First-principles data

* gallium nitride (GaN), F-B pair (F_i–B_Ga), charge 0, C1 but nearly Cs symmetry: PBEsol at r2SCAN's lattice length of the defect's B-F bond 1.395 Å